First-principles data

We ran r2SCAN on LaGa3(BO3)4 in R32, #155 (remark: signs depend on the cell's orientation) and found that its piezoelectric stress constant (e11) is 1.04 C/m² and its piezoelectric stress constant (e14) is -0.32 C/m². When chalcopyrite cadmium tin phosphide is calculated with r2SCAN+rVV10 and r2SCAN (remark: signs depend on the cell's orientation), the piezoelectric stress constant (e14) is 0.13 C/m² and the piezoelectric stress constant (e36) is 0.05 C/m².